Calculations on CaIn2TiO6 in R3, #146 (at 9 GPa) with HSE06+BSE (remark: doubtful: the reference from which the result counts may be unsound) yield a binding energy of the lowest direct exciton of 0.558 eV.
Calculations on SrHfF6 in R-3m with HSE06+BSE yield a binding energy of the lowest direct exciton of 2.366 eV, an energy of the lowest bright exciton of 7.120 eV and a refractive index at 589 nm with excitons of 1.597.
Calculations on KMg2BO3Cl2 in R32 with HSE06+BSE yield a binding energy of the lowest direct exciton of 1.349 eV, an energy of the lowest bright exciton of 5.344 eV and a refractive index at 589 nm with excitons of 1.596.
With G0W0+BSE, we obtain for Cs2H2FBr3 in Fmm2, #42 (on the lattice of Cs2H2FCl3) a binding energy of the lowest direct exciton of 0.709 eV, an energy of the lowest bright exciton of 5.975 eV and a refractive index at 589 nm with excitons of 1.721.